According to PBEsol, substitutional phosphorus on the selenium site in AuGaSe2 (P42/m) (1 out of 16) (remark: doubtful: it relaxed to a cell whose proportions differ from the given one's by over 8%) has a net spin magnetic moment per cell of 1 μ_B and a maximum local spin moment of 0.300 μ_B.

At the LDA level, a neutral zinc vacancy defect (site 4 of 4) in ordered Mg0.5Zn0.5S0.875Se0.125 (Pm) (simulation box of 32 atoms) (remark: doubtful: the moment doesn't fit the electron count, so bands are partly filled on this k-mesh) shows a net spin magnetic moment per cell of 0.992 μ_B and a maximum local spin moment of 0.242 μ_B.

According to PBEsol+SOC, substitutional silicon on the nickel site (site 2 of 2) in alpha-nickel(II) molybdate (1 out of 4) has a net spin magnetic moment per cell of 3.996 μ_B, a maximum local spin moment of 1.317 μ_B and a maximum magnitude of the site-projected orbital moment of 0.119 μ_B.

At the DD-r2SCANH level, Li substituting for Zn (site 4 of 6) in Zn6S3Se2Te (P3m1) (1 in 18) (remark: doubtful) shows a net spin magnetic moment per cell of 0.000 μ_B and a maximum local spin moment of 0.094 μ_B.

According to r2SCAN+D3(BJ)-ATM, a neutral vanadium antisite on the silicon site in Sr3VSi2O8 (P-3m1) (simulation box of 42 atoms) has a net spin magnetic moment per cell of 10 μ_B and a maximum local spin moment of 2.188 μ_B.

At the PBEsol level, substitutional tantalum on the indium site in wurtzite indium monoarsenide (1 out of 18) (remark: doubtful) shows a net spin magnetic moment per cell of 0.419 μ_B and a maximum local spin moment of 0.178 μ_B.

At the r2SCAN level, substitutional copper on the nickel site in nickel difluoride (Cmmm) (1 out of 8) shows a net spin magnetic moment per cell of 1 μ_B and a maximum local spin moment of 1.740 μ_B.

At the PBEsol level, a neutral iron vacancy defect (site 2 of 2) in ZnFePO5 (P-1) (simulation box of 32 atoms) shows a net spin magnetic moment per cell of 4 μ_B and a maximum local spin moment of 2.947 μ_B.